{"compound": "diamond cubic Si", "space_group": "Fd-3m", "system": "Sn on Si's site next to a vacancy of Si, charge -1, spin 1/2, about C2h symmetry, nucleus: Sn with 6 Si at 2.81 to 2.84 Å, part of the defect, 2.84 Å from the atom with the most spin", "method": "HSE06 hybrid DFT", "remark": "sensitive to the k-mesh", "net spin on the atom (in its Voronoi cell) [electrons]": -0.010, "net s spin on the atom (in its PAW sphere) [electrons]": -0.010, "net p spin on the atom (in its PAW sphere) [electrons]": -0.031, "net d spin on the atom (in its PAW sphere) [electrons]": 0.027, "net f spin on the atom (in its PAW sphere) [electrons]": 0.001}
{"compound": "4H-SiC", "system": "C-vacancy pair (C_Si–V_Si), 4H polytype, charge -3, spin 1/2, on the hexagonal site of Si and the quasi-cubic site of Si, about Cs symmetry, nucleus: C with 1 C at 1.69 Å and 3 Si at 1.92 to 1.95 Å, 2.74 Å from the atom with the most spin", "method": "r²SCAN on HSE06 geometries", "net spin on the atom (in its Voronoi cell) [electrons]": 0.043}
{"compound": "low quartz (SiO₂)", "system": "N-N pair (N_O–N_O), charge +1, spin 1/2, about C1 symmetry, nucleus: Si with 3 O at 1.59 to 1.62 Å and 1 N at 1.85 Å, 2.79 Å from the atom with the most spin", "method": "HSE06 hybrid DFT", "net spin on the atom (in its Voronoi cell) [electrons]": 0.003, "net s spin on the atom (in its PAW sphere) [electrons]": -0.002, "net p spin on the atom (in its PAW sphere) [electrons]": -0.004, "net d spin on the atom (in its PAW sphere) [electrons]": 0.002}
{"compound": "monoclinic HfO₂", "system": "N-H pair (N_O–Hᵢ), charge -1, spin 1/2, on the O site with 3 Hf at a mean 2.08 Å, about C1 symmetry, nucleus: Hf with 7 O at 2.06 to 2.24 Å, 3.38 Å from the atom with the most spin", "method": "HSE06 hybrid DFT", "remark": "this charge is never the stable one", "net spin on the atom (in its Voronoi cell) [electrons]": 0.034, "net s spin on the atom (in its PAW sphere) [electrons]": 0.001, "net d spin on the atom (in its PAW sphere) [electrons]": 0.033}
{"compound": "beta-Si₃N₄", "system": "N vacancy (V_N), charge 0, spin 1/2, on the N site with 3 Si at a mean 1.73 Å, about Cs symmetry, nucleus: Si with 3 N at 1.76 to 1.80 Å, 3.02 Å from the atom with the most spin", "method": "HSE06 hybrid DFT", "net spin on the atom (in its Voronoi cell) [electrons]": 0.102, "net s spin on the atom (in its PAW sphere) [electrons]": 0.017, "net p spin on the atom (in its PAW sphere) [electrons]": 0.022, "net d spin on the atom (in its PAW sphere) [electrons]": 0.010}
{"compound": "GaAs", "system": "antisite Ga on the As sublattice (Ga_As), charge +1, spin 3/2, about Td symmetry, nucleus: Ga with 4 Ga at 2.56 to 2.59 Å, part of the defect and with the most spin", "method": "HSE06 hybrid DFT", "remark": "the ground state is unsure", "net spin on the atom (in its Voronoi cell) [electrons]": 0.782, "net s spin on the atom (in its PAW sphere) [electrons]": -0.008, "net p spin on the atom (in its PAW sphere) [electrons]": 0.639, "net d spin on the atom (in its PAW sphere) [electrons]": 0.029}
{"compound": "α-Al₂O₃", "system": "F-H pair (F_O–Hᵢ), charge +1, spin 1/2, about C1 symmetry, nucleus: F with 4 Al at 1.93 to 2.20 Å and 1 H at 2.01 Å, part of the defect, 2.01 Å from the atom with the most spin", "method": "r²SCAN on HSE06 geometries", "remark": "this charge is never the stable one", "net spin on the atom (in its Voronoi cell) [electrons]": 0.031}
{"compound": "diamond (C)", "system": "F at a substitutional site (F_C), charge -2, spin 1/2, about Cs symmetry, nucleus: F with 1 C at 1.31 Å, part of the defect, 1.97 Å from the atom with the most spin", "method": "PBEsol on HSE06 geometries", "net spin on the atom (in its Voronoi cell) [electrons]": 0.067}
{"compound": "rutile SnO₂", "space_group": "P4₂/mnm", "system": "Al substitutional on Sn (Al_Sn), charge 0, spin 1/2, about C2v symmetry, nucleus: Sn with 6 O at 2.03 to 2.21 Å, 2.21 Å from the atom with the most spin, mean of 2 alike", "method": "DD-PBE0 on HSE06 geometries", "net spin on the atom (in its Voronoi cell) [electrons]": -0.006}
{"compound": "monoclinic ZrO₂", "space_group": "P2₁/c", "system": "Fe substitutional on Zr (Fe_Zr), charge 0, spin 2, about C1 symmetry, nucleus: Fe with 6 O at 1.82 to 2.31 Å, part of the defect and with the most spin", "method": "HSE06 hybrid DFT", "remark": "the ground state is unsure", "net spin on the atom (in its Voronoi cell) [electrons]": 3.736, "net s spin on the atom (in its PAW sphere) [electrons]": 0.022, "net p spin on the atom (in its PAW sphere) [electrons]": 0.034, "net d spin on the atom (in its PAW sphere) [electrons]": 3.644}
{"compound": "ordered Hf₀.₅Zr₀.₅O₂", "space_group": "Pc", "system": "Ga substitutional on Hf (Ga_Hf), polar orthorhombic phase, Hf and Zr in alternate (001) planes, charge -2, spin 1/2, about C1 symmetry, nucleus: Hf with 7 O at 2.01 to 2.28 Å, 3.57 Å from the atom with the most spin", "method": "PBEsol on HSE06 geometries", "remark": "this charge is never the stable one", "net spin on the atom (in its Voronoi cell) [electrons]": 0.013}
{"compound": "rutile TiO₂", "system": "Cu substitutional on Ti (Cu_Ti), charge -1, spin 1, about D2h symmetry, nucleus: Ti with 6 O at 1.92 to 2.04 Å, 3.52 Å from the atom with the most spin, mean of 4 alike", "method": "HSE06 hybrid DFT", "net spin on the atom (in its Voronoi cell) [electrons]": 0.002, "net p spin on the atom (in its PAW sphere) [electrons]": 0.001, "net d spin on the atom (in its PAW sphere) [electrons]": 0.001}